Within RPBE//r2SCAN+rVV10, the reaction Ga(C2H5)3(g) → Ga(C2H5)2* + C2H5* (dissociative adsorption; Ga(C2H5)2 goes to the P atom and C2H5 to the In atom) at two bonded surface atoms (bare In and bare P) on (111)A-oriented InP with a clean 2×2 surface (1.80 nm² cell) (remark: r2SCAN+rVV10 missed its lab check on barriers) is found to have an activation barrier (from the adsorbed state) of 0.18 eV, a transition-state energy (relative to the separated reactants) of 0.57 eV, a reverse barrier of 0.65 eV and an overall barrier (largest rise from any state to a later one) of 0.57 eV. the reaction SiH4* → SiH3* + H* on Si-terminated TaSi2(10-12) precovered with 7.9 Br per nm² (1.53 nm² cell) was studied in harmonic transition-state theory on optB88-vdW//rev-vdW-DF2 (remark: the same calculation in rev-vdW-DF2 missed its lab check on clean surfaces' barriers; the surface itself rearranges; an adsorbed state may be short-lived; the layer has a lower arrangement that the search missed; the layer rearranges into a higher form than its reference, and a lower one may exist; may include a further rebuilding of the surface; getting through the layer probably has a higher barrier), where its log10 of the backward rate constant in s⁻¹ (300 °C, per site at unit coverages) equals 5.7. the reaction CHCHO* + O* → CHCO* + OH* on Rh(100) was studied in RPBE//rev-vdW-DF2, where its activation barrier from the separately adsorbed reactants equals 1.53 eV. Within PBEsol on r2SCAN geometries, Re on Al's site in TiAl3 (I4/mmm) (the lowest of the inequivalent sites) (remark: not checked against measurements) is found to have a solution energy (against bulk Re and bulk Al) of 1.00 eV. Within r2SCAN, an extra Ag atom in fluorosilicate glass (SiOF) with 7% F (charge +1, mean over cells) (remark: the glass is a bond-switching model) is found to have a Bader charge of Ag (at the start of migration) of 0.79 e, a net spin moment (at the start of migration) of 0.0 μB, a distance from Ag to its nearest atom (at the start of migration) of 2.37 Å and a strain energy of the glass (at the start of migration) of 0.34 eV. the gas-phase ion-pair formation e⁻ + Cr(CO)5(SMe2) → Cr(CO)5⁻ + Me2S⁺ + e⁻ was studied in ωB97M-V//ωB97X-D3(BJ) (remark: not checked against measurements), where its thermochemical threshold energy at 0 K equals 8.00 eV. Within RPBE//rev-vdW-DF2, dissociation of adsorbed TiO(CH3CH(CH3)O) into adsorbed TiO and adsorbed CH3CH(CH3)O on N/Ti-terminated TiN(100) (remark: this method puts whole depositions too far uphill) is found to have a reaction energy (each species adsorbed separately) of 1.29 eV. Within TASK on r2SCAN geometries, InAlP2 in the P-4m2 structure with 3.12% substitution of Al by Mg (3.4×10²⁰ cm⁻³) (ordered alloy, periodic array of neutral dopants, at the undoped r2SCAN lattice, no spin-orbit coupling) (remark: the same calculation in HSE06 missed its lab check) is found to have an optical effective mass of the holes of 0.601 m_e and a unscreened plasma energy of 0.883 eV. A Ga atom (bonded to 4 O; 3.65 Å from the defect) at an O vacancy (charge +2; the missing O was bonded to 3 In and 1 Ga; nearest metals In at 2.4 Å, In at 2.4 Å, In at 2.5 Å, Ga at 2.6 Å and Ga at 2.6 Å) in a-InGaZnO (In:Ga:Zn = 2:3:1) was studied in LAK on r2SCAN geometries (remark: such values missed their lab check; a learned potential made the glass; includes a lasting rearrangement of the glass), where its quadrupole coupling C_Q of ⁷¹Ga equals 18.5 MHz. An F atom (in CHF2; bonded to C; one of 2 alike) of reacted CF2 (turned into CHF2 (with H from the slab, on O)) on 4H-SiC(0001) with each outermost Si capped by one OH (coverage 1.02 per nm²) was studied in PBEsol ΔSCF on r2SCAN+rVV10 geometries (remark: not checked against measurements; an idealized termination; other products may be lower), where its core-level F 1s binding-energy shift (relative to F bonded to C in gaseous CF2) equals -3.70 eV. Within r2SCAN+rVV10, one N2 molecule in vitreous Ga2O3 (at one cell's lowest site, centred 0.77 Å from the nearest atom of the undisturbed glass, closest contact N to O 2.48 Å, at rest) (remark: a learned potential made the glass; bonds of the glass change) is found to have a harmonic wavenumber of the guest with the glass held still (highest mode) of 2460 cm-1, a harmonic wavenumber of the guest with the glass held still (2nd highest mode) of 300 cm-1, a harmonic wavenumber of the guest with the glass held still (3rd highest mode) of 270 cm-1, a harmonic wavenumber of the guest with the glass held still (4th highest mode) of 220 cm-1, a harmonic wavenumber of the guest with the glass held still (5th highest mode) of 170 cm-1 and a harmonic wavenumber of the guest with the glass held still (6th highest mode) of 120 cm-1. An O vacancy (charge -1; spin moment 1 μB; 0.3 Å into the amorphous Si3N4 from the interface; nearest its centre are Si at 1.3 Å, Si at 1.5 Å and O at 2.1 Å) in a stack of SiO2 on Si3N4 was studied in PBEsol on HSE06 geometries (remark: atoms' shifts narrowly missed their lab check; one small model of the interface; the carrier is trapped on other atoms nearby), where its initial-state N 1s binding-energy shift caused by the defect (one atom 2.7 Å from the defect's centre) equals -0.31 eV, its initial-state N 1s binding-energy shift caused by the defect (one atom 2.8 Å from the defect's centre) equals -0.53 eV, its initial-state O 1s binding-energy shift caused by the defect (one atom 3.1 Å from the defect's centre) equals -0.38 eV, its initial-state N 1s binding-energy shift caused by the defect (one atom 3.2 Å from the defect's centre) equals -1.32 eV, its initial-state Si 2p binding-energy shift caused by the defect (one atom 3.4 Å from the defect's centre, the lower in value of 2 sorts there) equals -1.67 eV and its initial-state Si 2p binding-energy shift caused by the defect (one atom 3.4 Å from the defect's centre, the higher in value of 2 sorts there) equals -0.47 eV.